Calculated properties

RPBE//rev-vdW-DF2 run on the reaction Rh(hfac)(CO)2* → Rh(CF3C(O)CC(CF3)O)(CO)2* + H* on Rh(111) precovered with 10.2 Si per nm², 1.57 nm² cell, hfac: hexafluoroacetylacetonate (remark: the barrier may be too high, as the path starts above the reactants' lowest state; the surface itself rearranges; it binds differently on the clean surface) finished: coverage-induced shift of the transition-state energy from its clean-surface value, both relative to the gas phase = -1.18 eV
PBEsol on HSE06 geometries run on monoclinic ZrO2 (P21/c), Nb on Zr's site next to a vacancy of O, charge -1, spin 1, on the O site with 4 Zr at a mean 2.21 Å, about C1 symmetry, nucleus: Nb with 6 O at 2.12 to 2.27 Å, part of the defect and with the most spin (remark: transition-metal guests' couplings missed their lab check; much of the isotropic part may be the PAW potential's error; the PAW potential put a test molecule's isotropic part far off; the orbital term is left out, and may be large) finished: isotropic part of the ⁹³Nb hyperfine tensor = -89.1 MHz
PW6B95-D3(BJ)//ωB97X-D3(BJ) run on gas-phase oxygen transfer Ir(Me-amd)(CO) + N2O → IrO(Me-amd)(CO) + N2, Me-amd: N,N'-dimethylacetamidinate (remark: the same calculation in ωB97M-V missed its lab check on transition metals' reaction enthalpies; strong spin-orbit coupling is left out) finished: ΔrH(298 K) = -208.8 kJ mol⁻¹
r²SCAN with HSE06 band edges + a polaron self-interaction correction run on monoclinic YAl3N4 (Cm, #8), Ba_Al center, chemically ordered alloy, 2a site, 4 N neighbors, mean bond length 1.96 Å (remark: the host's gap may be too narrow; this method missed its lab check) finished: ε(0/−) − Ev = 0.69 eV, Ec − ε(0/−) = 3.02 eV
LAK on r²SCAN geometries run on amorphous indium gallium oxide with an atomic In:Ga ratio of 1:2, O atom (bonded to 3 In; 3.53 Å from the defect) at an O vacancy holding one H (charge -1; as H on metal; the missing O was bonded to 3 Ga; nearest metals Ga at 1.6 Å, In at 2.2 Å, Ga at 2.3 Å, Ga at 2.9 Å and Ga at 3.4 Å) (remark: such values missed their lab check; a learned potential made the glass; metals trap two of the electrons, and in HSE06 such forms are almost never as stable as charge +1; the sign means little, as η is near 1) finished: C_Q(¹⁷O) = 4.99 MHz
r2SCAN run on an extra Pd atom in amorphous Ru50Ti50, relaxed from the largest voids, mean over sites (remark: not checked against measurements; a learned potential made the glass) finished: incorporation energy with respect to bulk Pd = -0.19 eV, dissolution energy at the saddle point of the lowest-barrier hop, relative to bulk Pd = 1.01 eV
optB88-vdW//rev-vdW-DF2 run on AlH(CH3)2 on Al/Co-terminated CoAl(110) with 3.3 preadsorbed CH2CHCH2 per nm², in-plane cell area 0.91 nm² (remark: the same calculation in rev-vdW-DF2 missed its lab check on clean surfaces) finished: ΔE_ads (negative for stable adsorption) = -2.34 eV
RPBE run on Si diffusion along the Σ13 (510)[001] symmetric tilt grain boundary in bcc W (remark: the same calculation in r2SCAN missed its lab check) finished: energy barrier for migration along [1-50] of the pair formed by Si on a W site and a W vacancy = 4.33 eV, Em^[001] (Si interstitial/interstitialcy) = 3.35 eV
r²SCAN+rVV10//rev-vdW-DF2 run on reaction AlCl* + H* → Al* + HCl* on Al/Cu-terminated η2-CuAl(001) (axes b < c < a) (remark: the same calculation in rev-vdW-DF2 missed its lab check) finished: Ea relative to separately adsorbed reactants = 1.86 eV
r2SCAN run on amorphous 5:1:6 indium-gallium-zinc oxide, Zn atom (bonded to 4 O; 3.82 Å from the defect) at interstitial H (charge -1; as H on metal; nearest metals Zn at 1.7 Å, In at 1.9 Å, Zn at 2.2 Å, Zn at 3.3 Å and In at 3.5 Å) (remark: such values missed their lab check; a learned potential made the glass; usually not the lowest form at this charge) finished: ⁶⁷Zn C_Q = 21.3 MHz, quadrupole asymmetry parameter η = 0.24
HSE06-D3(BJ)//r²SCAN+rVV10 run on α-SiO2 (cristobalite) (101) with 4.9 surface Si-CH3 moieties per nm², etch step (*O)3Si(CH3) + HF(g) + HF(g) → (*O)2SiF(CH3) + *OH + HF(g) (HF breaking the Si-O back bond, with a second HF as the proton's relay), simulation cell of 1.63 nm² finished: computed pre-reaction bandgap of the thin slab with surface states = 7.36 eV, highest occupied level of the slab relative to the vacuum level before reaction = -8.14 eV, position of the slab's lowest empty level prior to reaction, with the vacuum level set to zero = -0.78 eV, computed band gap Eg of the thin slab after reaction (surface states included, any gas-phase product removed) = 7.24 eV, highest occupied eigenvalue of the reacted slab, referenced to the vacuum level, with no gas-phase products present = -8.02 eV, vacuum-referenced energy of the slab's lowest unoccupied state after reaction and desorption of any volatile product = -0.78 eV
PBEsol ΔSCF on HSE06 geometries run on HfO2/Si(001), Si atom (bonded to 3 Si at 2.33 to 2.47 Å; 3.8 Å from the defect's centre; 4.3 Å into the Si from the interface) at a Si vacancy (charge 0; 4.6 Å into the Si from the interface) in a stack (remark: atoms' shifts narrowly missed their lab check; one small model of the interface; atoms move off their sites; the defect has rebonded away from its first site; the frozen core made Si's shifts 12% too large in test molecules) finished: Si 2p core-level shift relative to the mean binding energy inside defect-free Si = 0.30 eV, initial-state component of the Si 2p binding-energy shift, referenced to the average peak position inside the pristine silicon = 0.51 eV, ΔBE(Si 2p), final-state term, w.r.t. mean line inside defect-free Si = -0.21 eV
DD-PBE0 on HSE06 geometries run on 4H-SiC (P6_3mc, #186), Sc_Si-O_i associate, 4H polytype, charge +1, spin 1, on the quasi-cubic site of Si, about C1 symmetry, nucleus: C with 3 Si at 1.82 to 1.85 Å and 1 Sc at 2.08 Å, 3.58 Å from the atom with the most spin (remark: the ground state is unsure) finished: ¹³C isotropic hyperfine parameter a_iso = 4.06 MHz, b(¹³C) (where A∥ = a + 2b) = 6.47 MHz, integrated spin magnetization in the atom's Voronoi volume = 0.125 electrons
RPBE ΔSCF on r²SCAN+rVV10 geometries run on pristine Mo(110), Br atom (in Br4Ti; bonded to Ti, and to 3 Mo of the surface; one of 2 alike) of reacted TiBr4 (split into Br2Ti (on Mo) and 2 × Br (on Mo)), coverage 0.89 × 10¹⁴ cm⁻² (remark: its lab check passed, but had no case like this; other products may be lower) finished: Br 3d5/2 binding energy (referenced to the Fermi level, calibrated to one measured line) = 69.91 eV
transition-state theory on rev-vdW-DF2//r²SCAN+rVV10 run on Si0.5Ge0.5(100) with coadsorbed OH (on every dimer Si) and H (on every dimer Ge) in an alternating-side pattern along the row, etch step (*Ge)2(*GeH)Si(OH) + HF(g) + H2O(g) → (*Ge)(*GeH)SiF(OH) + *GeH + H2O(g) (HF breaking the Si-Ge back bond, with H2O as the proton's relay), cleavage of the 2.39 Å bond of the Si initially coordinated by O at 1.66 Å and Ge at 2.39, 2.39 and 2.46 Å, cell area 1.22 nm² (remark: r2SCAN+rVV10 missed its lab check on barriers; a lower path may exist; one random arrangement of the alloy) finished: base-10 logarithm of the first-order rate constant in s⁻¹ for reaction of the adsorbed reactant at 25 °C = -11.0, base-10 logarithm of the first-order rate constant in s⁻¹ for reaction of the adsorbed reactant at 250 °C = -1.0, base-10 logarithm of the first-order rate constant in s⁻¹ for reaction of the adsorbed reactant at 600 °C = 4.3
HSE06 on r²SCAN geometries run on amorphous 2:3:1 indium-gallium-zinc oxide, In atom (bonded to 4 O and 2 H; to 6 O without the defect; 1.91 Å from the defect) at an O vacancy holding two H (charge 0; as two H on metals; the missing O was bonded to 1 In and 2 Ga; nearest metals Ga at 2.0 Å, In at 2.1 Å, Ga at 2.5 Å, In at 3.0 Å and Ga at 3.4 Å) (remark: such values missed their lab check, which had only other elements; a learned potential made the glass) finished: indium-115 quadrupolar coupling C_Q = 365 MHz